Computed values

crystal & case & method & remark & result \\
\hline
chain-C6 adsorbed on Al-terminated θ-CuAl2(001) & chain-C6: a chain of bare carbon atoms & optB88-vdW//rev-vdW-DF2 & the same calculation in rev-vdW-DF2 missed its lab check & E$_f$ (vs. CH$_4$(g), H$_2$(g)) 10.36 eV \\
H_i defect in amorphous In-Ga-Zn oxide, cation ratio In:Ga:Zn = 1:1:2 & average over samples & r2SCAN & a learned potential made the glass; the activation energy is too high, to judge by measurements & long-range E$_m$ from the lowest-energy site in the +1 charge state 1.21 eV \\
amorphous InGaZnO4 (cooled at 270 K/ps) & O atom (bonded to 2 In and 2 Ga; 3.32 Å from the defect) at an O vacancy (charge 0; the missing O was bonded to 2 In and 1 Zn; nearest metals Zn at 1.7 Å, In at 1.8 Å, In at 2.3 Å, Ga at 3.2 Å and Ga at 3.2 Å) & r2SCAN & such values missed their lab check; a learned potential made the glass & oxygen-17 quadrupolar coupling C_Q 3.33 MHz; η$_Q$ 0.50 \\
reaction Mo(Cp)* + H* → Mo* + CpH* on Si-terminated hexagonal MoSi2(10-11) & - & harmonic transition-state theory on r2SCAN+rVV10//rev-vdW-DF2 & the same calculation in rev-vdW-DF2 missed its lab check on barriers; only an estimate, as no saddle converged & lg(k$_f$/s⁻¹) at 200 °C, site-normalised, unit coverages -23.1; lg(k$_f$/s⁻¹) at 300 °C, site-normalised, unit coverages -16.7; lg(k$_f$/s⁻¹) at 400 °C, site-normalised, unit coverages -12.2; log10 of the reverse rate constant in s⁻¹ at 300 °C, per site at unit coverages 3.7 \\